{"compound": "HfZrTiS2Se4", "space_group": "Cm", "method": "optPBE-vdW", "remark": "doubtful: the cell and its end members may not have kept one structure", "enthalpy of mixing ΔH_mix from the C2/m end members Hf2TiS2Se4 and Zr2TiS2Se4 [meV atom⁻¹]": 0.081}